Compound; Symmetry; Case; Method; Remark; Result
ion-pair production in the gas phase (e + CClBrI → CClI⁺ + Br⁻ + e); -; -; ωB97M-V//ωB97X-D3(BJ); not checked against measurements; thermochemical threshold Eth(0 K) 7.67 eV
Cu_3 cluster adsorbed on the α-cristobalite SiO2(101) surface at a coverage of 4.9 single silanols/nm²; -; lowest-lying isomer found, unreacted with the support; r2SCAN+rVV10; "this method missed its lab check; may include a change of the surface itself"; "binding energy per atom relative to isolated adatoms (positive = bound) 1.22 eV; binding energy of one atom to the rest of the adsorbed cluster, relative to an isolated adatom (positive if bound) 1.38 eV; ΔE per atom relative to bulk metal 2.23 eV; binding energy per atom relative to free atoms (positive = bound) 1.90 eV"
bare W(110) slab; -; "surface W atom (bonded to H and 10 W; level with the adsorbate-free surface's top heavy atom; one of 4 alike) beside reacted H2S (split into S (on W) and 2 × H (on W)), coverage 0.88 × 10¹⁴ cm⁻²"; r2SCAN ΔSCF on r2SCAN+rVV10 geometries; "its lab check passed, but had no case like this; other products may be lower"; "binding energy Eb of the tungsten 4f7/2 level with respect to the Fermi energy after calibration to one experimental line 31.20 eV; W 4f7/2 relative binding energy (substrate line set to zero) -0.19 eV; W 4f7/2 CLS in the initial-state approximation, relative to the substrate peak -0.06 eV; relaxation contribution to the W 4f7/2 chemical shift with respect to the substrate peak -0.13 eV"
cubic BP; -; Ge atom occupying a B lattice site, q = +1, without phonon-carrier scattering; PBEsol (partly with r2SCAN force constants) + T-matrix and Boltzmann transport; "the same calculation in r2SCAN missed its lab check on dopants that give free carriers; from a small supercell, whose images affect the defect strongly"; "lattice thermal conductivity κL (300 K, 1e17 defects/cm³) 491 W m⁻¹ K⁻¹; κ_lat(300 K) at a defect concentration of 1×10¹⁸ cm⁻³ 458 W m⁻¹ K⁻¹; κL at 300 K with 1 × 10¹⁹ defects/cm³ 342 W m⁻¹ K⁻¹; phonon thermal conductivity at 300 K and a defect density of 1 × 10²⁰ cm⁻³ 172 W m⁻¹ K⁻¹; κph (T = 300 K, n_def = 1 × 10²¹ cm⁻³) 59.4 W m⁻¹ K⁻¹"
[Ce(C2H3O2)(H2O)7]2+ (solvent: water); -; "tricapped trigonal prismatic, doublet, ligand bound by 2 carboxyl O; ligand, in any protonation state: acetate"; B3LYP-D4/C-PCM with 12 explicit outer waters; -; "average bond distance between Ce and the carboxyl O of the ligand 2.592 angstrom; mean Ce–O(water) bond distance 2.626 angstrom; number of H-bonds donated to outer-shell waters 12; number of hydrogen bonds donated to the solute by outer-shell water molecules 5"
Al on W's site in a stack of orthorhombic Hf0.5Zr0.5O2 between W(001) electrodes; -; electrode surface layer at interface 1, local coordination 2×Hf + 8×W, areal concentration 7.5×10¹³ cm⁻²; PBEsol; "one site in one model; another form of the defect shifts it differently; the oxide holds a little charge at the Fermi level; only its sign was checked against measurements"; shift in electron barrier height (positive if the EWF increases) -0.08 eV
VN; No. 187; vacancy-assisted Cu migration, substituting for V, as a complex with a vacant V site; r²SCAN; "this method missed its lab check; a structure wasn't relaxed in its final electronic state"; activation energy of diffusion at a fixed vacancy concentration 1.93 eV
single gas-phase pair of neutral Rb and Hf atoms; -; lowest electronic state found, relative to the separated-atom limit; scalar-relativistic ωB97M-V; not checked against measurements; "E_int at R = 0.35 Å 9065.7 eV; E_int at R = 0.4 Å 6196.4 eV; E_int at R = 0.45 Å 4371.7 eV; E_int at R = 0.5 Å 3136.4 eV; E_int at R = 0.6 Å 1641.7 eV; E_int at R = 0.7 Å 923.3 eV"
the reaction CHOH* → CH* + OH* on Si-terminated TaSi2(10-12); -; -; RPBE//rev-vdW-DF2; "not checked against measurements; the surface itself rearranges"; reaction energy with each species adsorbed separately -1.80 eV
surface step SiH4* + I* → SiH3* + HI* on the (111) face of copper; -; -; RPBE//rev-vdW-DF2; not checked against measurements; reaction energy with each species adsorbed separately 0.96 eV
Al(CH3)2Cl2 + ScCl2 → Al(CH3)Cl2 + Sc(CH3)Cl2 reaction with all species adsorbed on Al/Sc-terminated Al3Sc(111); -; -; optB88-vdW//rev-vdW-DF2; this method puts whole depositions too far uphill; reaction energy with each species adsorbed separately -0.30 eV
clean TiO2 anatase (101); -; ordered monolayer of the sulfonic acid C8H18O3S (R-SO3H → RSO3* + H*, R = octyl, H* on a surface anion), molecules packed at 2.58 per nm², 1 to a cell; r2SCAN+rVV10 on rev-vdW-DF2 geometries; not checked against measurements; grafting energy per molecule from the vapour onto the ungrafted surface (favourable when negative) -2.69 eV
c-BN; -; Sb atom occupying a B lattice site, charge state +1, 1 unpaired electron, free-carrier scattering neglected, defect concentration 1 × 10²⁰ cm⁻³; PBEsol (partly with r2SCAN force constants) + T-matrix and Boltzmann transport; "the same calculation in r2SCAN missed its lab check on dopants that give free carriers; the defect's scattering is probably a little low; leaves out scattering by the defect's spin or reorientation; from a small supercell, whose images affect the defect strongly"; "κL at 200 K 306 W m⁻¹ K⁻¹; κL at 400 K 250 W m⁻¹ K⁻¹; κL at 600 K 226 W m⁻¹ K⁻¹"
1T-HfS2; No. 164; W atom occupying a Hf lattice site, using elemental reference phases for the atomic chemical potentials; r2SCAN+rVV10 with HSE06 band edges; not checked against measurements; "formation energy with the Fermi level at midgap 4.52 eV; ground-state defect charge for EF − EV = Eg/2 0.00 e"
reactant complex of the gas-phase reaction Al(CH3CH(CH3)O)(CH3)2 + cyclo[NHSiH2NHSiH2] → Al(NHSiH2NHSiH2CH3)(CH3CH(CH3)O)(CH3); -; "singlet; second reactant: a molecular model of a silazane ring of two Si; surface modeled: silicon nitride"; ωB97X-D3(BJ); a structure keeps a stray imaginary mode; S − S(separated reactants) at 298 K and 1 bar -197.8 J/(mol K)
Pt; No. 225; isolated [100] nanowire with a diameter of 1.01 nm, made, 21 atoms per unit cell, T = 300 K, transport along the wire axis; r2SCAN on rescaled PBEsol geometries; not checked against measurements; "conductance in the ballistic limit (Fermi energy shifted by -0.2 eV) 11.6 G₀; conductance in the ballistic limit (Fermi energy shifted by -0.1 eV) 13.3 G₀; conductance in the ballistic limit (Fermi energy shifted by +0.1 eV) 11.4 G₀; conductance in the ballistic limit (Fermi energy shifted by +0.2 eV) 10.4 G₀"
ferroelectric Pca2_1 Hf0.5Zr0.5O2(001) film sandwiched between Mo(110) electrodes under short-circuit conditions; -; 10 cation planes thick, ordered alloy, bcc Mo strained to fit the film, abrupt single-domain model, polarization counted from cubic fluorite, planes counted from the interface that the polarization points away from; r2SCAN+rVV10; not checked against measurements; "average cation charge from Bader analysis in cation layer 1 2.45 e; average cation charge from Bader analysis in cation layer 2 2.67 e; average cation charge from Bader analysis in cation layer 3 2.67 e; average cation charge from Bader analysis in cation layer 4 2.67 e; average cation charge from Bader analysis in cation layer 5 2.67 e; average cation charge from Bader analysis in cation layer 6 2.67 e"
Mo adatom on Pd(100); -; -; RPBE; "the same calculation in r2SCAN+rVV10 missed its lab check on metal adatoms; the adatom is metastable, as it's lower once it enters or rearranges the surface; the program warned about an electronic state; functionals disagree on its spin; the slab's magnetism may be an artefact"; adsorption energy relative to the free atom (negative = bound) -4.335 eV
amorphous Ta2O5 with 4.7×10¹⁴ OH/cm²; -; reaction O-H* + Hf(MeCp)2Me(OMe) → O-Hf(MeCp)2(OMe)* + CH4 (Hf(MeCp)2Me(OMe) = methoxo(methyl)bis(methylcyclopentadienyl)hafnium), in-plane cell area 1.27 nm²; r2SCAN+rVV10; "one patch of a glass that a learned potential made; the slab has a lower form"; "Bader partial charge on the reacting O atom in the transition-state structure -1.26 e; Bader partial charge on the reacting H atom in the transition-state structure 0.54 e; Bader partial charge on the reacting Hf atom in the transition-state structure 2.31 e; Bader partial charge on the reacting C atom in the transition-state structure -0.47 e"
Mo(110) (clean surface); -; "tetrakis(dimethylamido)molybdenum adsorbed on a full inhibitor layer of butanethiol (bound by BuSH → C4H9S* + ½ H2; 5.9 per nm²), less one molecule per cell,, 1.54 nm² surface unit cell, gas-phase pressure of 10 Pa"; transition-state theory on r2SCAN+rVV10; "not checked against measurements; its electronic state is in doubt; with estimated vibrations"; log10 of the equilibrium fractional coverage by the intact molecule at 250 °C, ignoring reactions -10.6
amorphous In-Ga-Zn oxide (In:Ga:Zn = 1:4:1); -; "O atom (of those within 4 Å) whose 1s level changes most at an O vacancy holding one H (charge -1; with two electrons trapped on metals)"; r2SCAN ΔSCF; "not checked against measurements; a learned potential made the glass; without the cell's charged background, about 0.2 eV higher per unit of positive charge; some sites may ionize in a larger cell; some sites include a lasting rearrangement of the glass; most sites are probably less stable than at charge +1"; "mean O 1s binding energy of 6 sites minus that of all O atoms in the defect-free film -0.34 eV; XPS binding-energy shift of O 1s from the oxygen average in the defect-free film (lowest value among 6 sites) -0.71 eV; XPS binding-energy shift of O 1s from the oxygen average in the defect-free film (highest value among 6 sites) 0.26 eV"
Ge-doped polar orthorhombic (Pca2_1) ZrO2 with Ge on 3.12% of the cation sites and uncompensated vacancies on 3.12% of the O sites; -; stress-free boundary conditions, one quasirandom Zr31GeO62 simulation cell, whole-cell polarization switching that swaps polar and spacer layers; r2SCAN+rVV10; "this method missed its lab check; real films switch at far lower fields"; "forward intrinsic coercive field (maximum-slope estimate from the switching path) 8.5 MV/cm; intrinsic coercive field from the maximum slope of the switching path, backward 6.2 MV/cm"
gaseous ZrH; -; name: zirconium monohydride; binary-encounter-Bethe (BEB) theory on Hartree-Fock orbitals with an ωB97M-V threshold; "not checked against measurements; Hartree-Fock's electronic state may differ from DFT's; a ground state's spin is unsure"; "electron-impact total ionization cross section (TICS) at 50 eV 7.33 Å²; electron-impact total ionization cross section (TICS) at 70 eV 7.02 Å²; electron-impact total ionization cross section (TICS) at 100 eV 6.37 Å²; electron-impact total ionization cross section (TICS) at 200 eV 4.65 Å²; electron-impact total ionization cross section (TICS) at 500 eV 2.59 Å²; electron-impact total ionization cross section (TICS) at 1000 eV 1.54 Å²"
diamond cubic Si; Fd-3m; interstitial Pt, in its lowest form at each charge; DD-r2SCAN; -; "trap level Et − Ev (0/1+) 0.03 eV; pressure derivative of the (+1/0) level position above the valence-band maximum -6 meV/GPa; pressure coefficient of the depth of the (+1/0) charge transition level below the conduction band edge -11 meV/GPa"
SiI4* → SiI3* + I* on Co/Si-terminated CoSi(100); -; -; harmonic transition-state theory on r2SCAN+rVV10//rev-vdW-DF2; "the same calculation in rev-vdW-DF2 missed its lab check on barriers; the slab's lower magnetic state isn't used; further bonds break past the saddle"; "log10 of the reverse rate coefficient in s⁻¹ per surface site at 300 °C, for unit coverages of the reacting species 10.3; log10 of the reactive sticking probability at 300 °C 0.0"
amorphous Al2O3 with 7.2×10¹⁴ OH/cm²; -; "reaction [C6H6N]* + HfCl4 → Cl* + [C6H6N]HfCl3 at a full inhibitor layer of aniline (bound by aniline + OH* → C6H6N* + H2O; 4.5 per nm²), 1.11 nm² surface unit cell, gas-phase pressure of 10 Pa"; transition-state theory on r2SCAN+rVV10; "not checked against measurements; from a constrained structure, not a true saddle; one patch of a glass that a learned potential made; the constraint may raise the top; the slab has a lower form; the true top may be higher; with estimated vibrations"; "base-10 logarithm of the per-site net rate in s⁻¹ at 150 °C, assuming no competing reactions -22.5; base-10 logarithm of the per-site net rate in s⁻¹ at 250 °C, assuming no competing reactions -18.2; base-10 logarithm of the per-site net rate in s⁻¹ at 350 °C, assuming no competing reactions -15.3"
solid Ga(dmap)2(Me); -; P-1 molecular crystal with 2 formula units in the primitive unit cell; rev-vdW-DF2; -; "ρ_calc 1.340 g/cm3; lowest Γ-point optical phonon wavenumber 31 cm-1"
perovskite-structured LaScO3; -; (001)-oriented film under -3% biaxial strain, space group P21/m, pseudocubic axes with a ≤ b, single domain, 0 K, constant strain; LDA; not checked against measurements; "isotropic average of the static dielectric tensor 28.2; out-of-plane static κ 34.7; static dielectric constant along a 23.3; static dielectric tensor component εbb 26.5; static relative permittivity along the c axis 34.7"
one extra H2O molecule (intact or dissociated into two OH groups) in low-density a-InGaZnO4 (5.24 g/cm³); -; at a site beside a void where it rests at charge 0 as two hydroxyls, with O bonded to Ga at 1.89 Å, In at 2.20 Å, and O bonded to Zn at 2.11 Å, Zn at 2.12 Å, In at 2.28 Å; r²SCAN; "a learned potential made the glass; not checked against measurements, and a related check on crystals missed; one site in one model; includes a lasting rearrangement of the glass"; E(2 OH) − E(intact molecule) -0.17 eV
gaseous BeI2; -; name: beryllium diiodide; binary-encounter-Bethe (BEB) theory on Hartree-Fock orbitals with an ωB97M-V threshold; not checked against measurements; "ionization rate constant Kiz for Maxwellian electrons at Te = 2 eV 6.1e-16 m³/s; ionization rate constant Kiz for Maxwellian electrons at Te = 3 eV 4.6e-15 m³/s; ionization rate constant Kiz for Maxwellian electrons at Te = 5 eV 2.6e-14 m³/s; ionization rate constant Kiz for Maxwellian electrons at Te = 10 eV 1.1e-13 m³/s"
amorphous In-Zn oxide (In:Zn = 1:2); -; "O atom (bonded to 4 Zn; to 3 Zn without the defect; 3.60 Å from the defect) at interstitial H (charge +1; as a hydroxyl; nearest metals Zn at 2.5 Å, Zn at 2.5 Å, In at 2.7 Å, In at 2.9 Å and Zn at 3.1 Å)"; r²SCAN; "such values missed their lab check; a learned potential made the glass; includes a lasting rearrangement of the glass"; "¹⁷O NMR quadrupolar coupling parameter C_Q -2.51 MHz; electric field gradient asymmetry parameter 0.79"
bcc-Mo(110)/B1-HfN(001)/bcc-Mo(110) trilayer with 4 atomic layers of HfN; -; bottom-to-top order, 7:5:7 commensurate interface supercell (surface cells per layer), max. strain 1.7%, layer-to-layer twist of close-packed rows 9°, then 9°; r2SCAN + Landauer transport; "this method missed its lab check on sharp joins of pure metals; an idealized interface"; "specific resistance 3.23 fΩ m²; mean electron reflectivity 78.7 %; Landauer conductance per unit area 0.2437 ×10¹⁵ S/m²"